Calculated properties

Crystal; Symmetry; Case; Functional; Remark; Result
intermetallic HfAl; No. 63; 0.2 at.% excess Hf; r2SCAN + transition-state theory with r2SCAN vibrations; "this method missed its lab check on diffusion in compounds; a lower path may exist"; "Arrhenius activation energy at 300 °C of the net-transport (not tracer) diffusivity of Al (along b) 3.80 eV; log10 of the net-transport (not tracer) diffusivity of Al in cm²/s at 100 °C (along b) -54.4; log10 of the net-transport (not tracer) diffusivity of Al in cm²/s at 300 °C (along b) -36.5; log10 of the net-transport (not tracer) diffusivity of Al in cm²/s at 400 °C (along b) -31.6; prefactor of the net-transport (not tracer) diffusivity of Al (along b) 0.0007 cm²/s; activation volume of the net-transport (not tracer) diffusivity of Al (along b) 0.66 atomic volumes"
intermetallic Al3Li; No. 221; 0.2 at.% excess Li; RPBE + transition-state theory with r2SCAN vibrations; "the same calculation in r2SCAN missed its lab check on diffusion in compounds; a lower path may exist"; "Arrhenius activation energy at 300 °C of the net-transport (not tracer) diffusivity of Al 1.51 eV; log10 of the net-transport (not tracer) diffusivity of Al in cm²/s at 100 °C -21.4; log10 of the net-transport (not tracer) diffusivity of Al in cm²/s at 300 °C -14.5; log10 of the net-transport (not tracer) diffusivity of Al in cm²/s at 400 °C -12.5"
intermetallic RuAl; No. 221; 0.2 at.% excess Al; r2SCAN + transition-state theory with r2SCAN vibrations; "this method missed its lab check on diffusion in compounds; uses lower magnetic states in which it wasn't relaxed; a lower path may exist"; "Arrhenius activation energy at 300 °C of the net-transport (not tracer) diffusivity of Al 3.23 eV; log10 of the net-transport (not tracer) diffusivity of Al in cm²/s at 100 °C -48.8; log10 of the net-transport (not tracer) diffusivity of Al in cm²/s at 300 °C -33.6; log10 of the net-transport (not tracer) diffusivity of Al in cm²/s at 400 °C -29.4; prefactor of the net-transport (not tracer) diffusivity of Al 7e-06 cm²/s; activation volume of the net-transport (not tracer) diffusivity of Al 1.05 atomic volumes"
intermetallic Al3Y; No. 194; 0.2 at.% excess Y; PBEsol + transition-state theory with r2SCAN vibrations; "the same calculation in r2SCAN missed its lab check on diffusion in compounds; a lower path may exist"; "Arrhenius activation energy at 300 °C of the net-transport (not tracer) diffusivity of Al (in the basal plane) 2.35 eV; log10 of the net-transport (not tracer) diffusivity of Al in cm²/s at 100 °C (in the basal plane) -34.6; log10 of the net-transport (not tracer) diffusivity of Al in cm²/s at 300 °C (in the basal plane) -23.5; log10 of the net-transport (not tracer) diffusivity of Al in cm²/s at 400 °C (in the basal plane) -20.5"
Al5Mo; R-3c; 0.2 at.% excess Mo; r2SCAN + transition-state theory with r2SCAN vibrations; "this method missed its lab check on diffusion in compounds; a lower path may exist"; "Arrhenius activation energy at 300 °C of the net-transport (not tracer) diffusivity of Al (in the basal plane) 1.05 eV; log10 of the net-transport (not tracer) diffusivity of Al in cm²/s at 100 °C (in the basal plane) -16.7; log10 of the net-transport (not tracer) diffusivity of Al in cm²/s at 300 °C (in the basal plane) -11.8; log10 of the net-transport (not tracer) diffusivity of Al in cm²/s at 400 °C (in the basal plane) -10.4; prefactor of the net-transport (not tracer) diffusivity of Al (in the basal plane) 0.003 cm²/s; activation volume of the net-transport (not tracer) diffusivity of Al (in the basal plane) 0.82 atomic volumes"
intermetallic PtAl; No. 198; stoichiometric crystal; PBEsol + transition-state theory with r2SCAN vibrations; "the same calculation in r2SCAN missed its lab check on diffusion in compounds; a lower path may exist"; "Arrhenius activation energy at 300 °C of the net-transport (not tracer) diffusivity of Al 2.91 eV; log10 of the net-transport (not tracer) diffusivity of Al in cm²/s at 100 °C -40.4; log10 of the net-transport (not tracer) diffusivity of Al in cm²/s at 300 °C -26.7; log10 of the net-transport (not tracer) diffusivity of Al in cm²/s at 400 °C -22.9"
intermetallic Al8Mo3; No. 12; 0.2 at.% excess Mo, cell with β = 101°; r2SCAN + transition-state theory with r2SCAN vibrations; "this method missed its lab check on diffusion in compounds; a lower path may exist"; "Arrhenius activation energy at 300 °C of the net-transport (not tracer) diffusivity of Al (along c) 2.77 eV; log10 of the net-transport (not tracer) diffusivity of Al in cm²/s at 100 °C (along c) -40.4; log10 of the net-transport (not tracer) diffusivity of Al in cm²/s at 300 °C (along c) -27.3; log10 of the net-transport (not tracer) diffusivity of Al in cm²/s at 400 °C (along c) -23.7; prefactor of the net-transport (not tracer) diffusivity of Al (along c) 0.001 cm²/s; activation volume of the net-transport (not tracer) diffusivity of Al (along c) 0.70 atomic volumes"
Ni5Al3; Cmmm; 0.2 at.% excess Al, with the a axis shorter than b; RPBE + transition-state theory with r2SCAN vibrations; "the same calculation in r2SCAN missed its lab check on diffusion in compounds; a lower path may exist"; "Arrhenius activation energy at 300 °C of the net-transport (not tracer) diffusivity of Al (along a) 2.71 eV; log10 of the net-transport (not tracer) diffusivity of Al in cm²/s at 100 °C (along a) -39.8; log10 of the net-transport (not tracer) diffusivity of Al in cm²/s at 300 °C (along a) -27.0; log10 of the net-transport (not tracer) diffusivity of Al in cm²/s at 400 °C (along a) -23.5"
intermetallic AuAl; No. 11; 0.2 at.% excess Al, cell with β = 92°; RPBE + transition-state theory with r2SCAN vibrations; "the same calculation in r2SCAN missed its lab check on diffusion in compounds; a lower path may exist"; "Arrhenius activation energy at 300 °C of the net-transport (not tracer) diffusivity of Al (along b) 1.01 eV; log10 of the net-transport (not tracer) diffusivity of Al in cm²/s at 100 °C (along b) -17.2; log10 of the net-transport (not tracer) diffusivity of Al in cm²/s at 300 °C (along b) -13.6; log10 of the net-transport (not tracer) diffusivity of Al in cm²/s at 400 °C (along b) -11.9"
intermetallic AuAl2; No. 225; 0.2 at.% excess Au; RPBE + transition-state theory with r2SCAN vibrations; "the same calculation in r2SCAN missed its lab check on diffusion in compounds; a lower path may exist"; "Arrhenius activation energy at 300 °C of the net-transport (not tracer) diffusivity of Al 1.71 eV; log10 of the net-transport (not tracer) diffusivity of Al in cm²/s at 100 °C -24.5; log10 of the net-transport (not tracer) diffusivity of Al in cm²/s at 300 °C -16.6; log10 of the net-transport (not tracer) diffusivity of Al in cm²/s at 400 °C -14.4"
intermetallic CuAl; No. 12; 0.2 at.% excess Cu, cell with β = 125°; r2SCAN + transition-state theory with r2SCAN vibrations; "this method missed its lab check on diffusion in compounds; leaves out a mechanism that could be faster; a lower path may exist"; "Arrhenius activation energy at 300 °C of the net-transport (not tracer) diffusivity of Al (along b) 1.56 eV; log10 of the net-transport (not tracer) diffusivity of Al in cm²/s at 100 °C (along b) -23.7; log10 of the net-transport (not tracer) diffusivity of Al in cm²/s at 300 °C (along b) -16.4; log10 of the net-transport (not tracer) diffusivity of Al in cm²/s at 400 °C (along b) -14.3; prefactor of the net-transport (not tracer) diffusivity of Al (along b) 0.002 cm²/s; activation volume of the net-transport (not tracer) diffusivity of Al (along b) 0.76 atomic volumes"
intermetallic Al2La; No. 227; 0.2 at.% excess Al; PBEsol + transition-state theory with r2SCAN vibrations; "the same calculation in r2SCAN missed its lab check on diffusion in compounds; a lower path may exist"; "Arrhenius activation energy at 300 °C of the net-transport (not tracer) diffusivity of Al 1.73 eV; log10 of the net-transport (not tracer) diffusivity of Al in cm²/s at 100 °C -30.5; log10 of the net-transport (not tracer) diffusivity of Al in cm²/s at 300 °C -22.3; log10 of the net-transport (not tracer) diffusivity of Al in cm²/s at 400 °C -20.0"
CuAl2; I4/mcm; 0.2 at.% excess Al; PBEsol + transition-state theory with r2SCAN vibrations; "the same calculation in r2SCAN missed its lab check on diffusion in compounds; a lower path may exist"; "Arrhenius activation energy at 300 °C of the net-transport (not tracer) diffusivity of Al (in the basal plane) 2.12 eV; log10 of the net-transport (not tracer) diffusivity of Al in cm²/s at 100 °C (in the basal plane) -28.8; log10 of the net-transport (not tracer) diffusivity of Al in cm²/s at 300 °C (in the basal plane) -19.0; log10 of the net-transport (not tracer) diffusivity of Al in cm²/s at 400 °C (in the basal plane) -16.2"
Cu2Al3; P-3m1; 0.2 at.% excess Al; PBEsol + transition-state theory with r2SCAN vibrations; "the same calculation in r2SCAN missed its lab check on diffusion in compounds; a lower path may exist"; "Arrhenius activation energy at 300 °C of the net-transport (not tracer) diffusivity of Al (in the basal plane) 1.20 eV; log10 of the net-transport (not tracer) diffusivity of Al in cm²/s at 100 °C (in the basal plane) -18.0; log10 of the net-transport (not tracer) diffusivity of Al in cm²/s at 300 °C (in the basal plane) -12.2; log10 of the net-transport (not tracer) diffusivity of Al in cm²/s at 400 °C (in the basal plane) -10.7"
intermetallic Al2Ca; No. 227; 0.2 at.% excess Ca; RPBE + transition-state theory with r2SCAN vibrations; "the same calculation in r2SCAN missed its lab check on diffusion in compounds; a lower path may exist"; "Arrhenius activation energy at 300 °C of the net-transport (not tracer) diffusivity of Al 1.37 eV; log10 of the net-transport (not tracer) diffusivity of Al in cm²/s at 100 °C -20.9; log10 of the net-transport (not tracer) diffusivity of Al in cm²/s at 300 °C -14.5; log10 of the net-transport (not tracer) diffusivity of Al in cm²/s at 400 °C -12.7"
intermetallic Ni2Al3; No. 164; 0.2 at.% excess Al; PBEsol + transition-state theory with r2SCAN vibrations; "the same calculation in r2SCAN missed its lab check on diffusion in compounds; leaves out a mechanism that could be faster; a lower path may exist"; "Arrhenius activation energy at 300 °C of the net-transport (not tracer) diffusivity of Al (in the basal plane) 2.36 eV; log10 of the net-transport (not tracer) diffusivity of Al in cm²/s at 100 °C (in the basal plane) -37.5; log10 of the net-transport (not tracer) diffusivity of Al in cm²/s at 300 °C (in the basal plane) -26.3; log10 of the net-transport (not tracer) diffusivity of Al in cm²/s at 400 °C (in the basal plane) -23.2"
intermetallic Mo3Al; No. 223; 0.2 at.% excess Al; PBEsol + transition-state theory with r2SCAN vibrations; "the same calculation in r2SCAN missed its lab check on diffusion in compounds; a lower path may exist"; "Arrhenius activation energy at 300 °C of the net-transport (not tracer) diffusivity of Al 5.52 eV; log10 of the net-transport (not tracer) diffusivity of Al in cm²/s at 100 °C -76.9; log10 of the net-transport (not tracer) diffusivity of Al in cm²/s at 300 °C -50.9; log10 of the net-transport (not tracer) diffusivity of Al in cm²/s at 400 °C -43.7"
intermetallic Al3Ni; No. 62; stoichiometric crystal; PBEsol + transition-state theory with r2SCAN vibrations; "the same calculation in r2SCAN missed its lab check on diffusion in compounds; leaves out a mechanism that could be faster; a lower path may exist"; "Arrhenius activation energy at 300 °C of the net-transport (not tracer) diffusivity of Al (along b) 2.13 eV; log10 of the net-transport (not tracer) diffusivity of Al in cm²/s at 100 °C (along b) -29.9; log10 of the net-transport (not tracer) diffusivity of Al in cm²/s at 300 °C (along b) -19.9; log10 of the net-transport (not tracer) diffusivity of Al in cm²/s at 400 °C (along b) -17.2"
intermetallic Pt2Al3; No. 164; 0.2 at.% excess Pt; RPBE + transition-state theory with r2SCAN vibrations; "the same calculation in r2SCAN missed its lab check on diffusion in compounds; a lower path may exist"; "Arrhenius activation energy at 300 °C of the net-transport (not tracer) diffusivity of Al (in the basal plane) 1.64 eV; log10 of the net-transport (not tracer) diffusivity of Al in cm²/s at 100 °C (in the basal plane) -25.3; log10 of the net-transport (not tracer) diffusivity of Al in cm²/s at 300 °C (in the basal plane) -17.6; log10 of the net-transport (not tracer) diffusivity of Al in cm²/s at 400 °C (in the basal plane) -15.4"
intermetallic Ru2Al3; No. 139; stoichiometric crystal; r2SCAN + transition-state theory with r2SCAN vibrations; "this method missed its lab check on diffusion in compounds; uses lower magnetic states in which it wasn't relaxed; a lower path may exist"; "Arrhenius activation energy at 300 °C of the net-transport (not tracer) diffusivity of Al (in the basal plane) 3.25 eV; log10 of the net-transport (not tracer) diffusivity of Al in cm²/s at 100 °C (in the basal plane) -45.2; log10 of the net-transport (not tracer) diffusivity of Al in cm²/s at 300 °C (in the basal plane) -29.9; log10 of the net-transport (not tracer) diffusivity of Al in cm²/s at 400 °C (in the basal plane) -25.7; prefactor of the net-transport (not tracer) diffusivity of Al (in the basal plane) 0.05 cm²/s; activation volume of the net-transport (not tracer) diffusivity of Al (in the basal plane) 0.60 atomic volumes"
intermetallic Al4Ca; No. 139; 0.2 at.% excess Al; RPBE + transition-state theory with r2SCAN vibrations; "the same calculation in r2SCAN missed its lab check on diffusion in compounds; a lower path may exist"; "Arrhenius activation energy at 300 °C of the net-transport (not tracer) diffusivity of Al (in the basal plane) 0.82 eV; log10 of the net-transport (not tracer) diffusivity of Al in cm²/s at 100 °C (in the basal plane) -13.9; log10 of the net-transport (not tracer) diffusivity of Al in cm²/s at 300 °C (in the basal plane) -10.1; log10 of the net-transport (not tracer) diffusivity of Al in cm²/s at 400 °C (in the basal plane) -9.0"